Computed values

- WSi2 (I4/mmm), H migration by the interstitial mechanism, at the highest saddle for diffusion in three dimensions, H next to 2 Si: r²SCAN shortest H-Si distance 1.56 Å, distance of H from the nearest ideal Si site 1.31 Å, length of H's hop 3.09 Å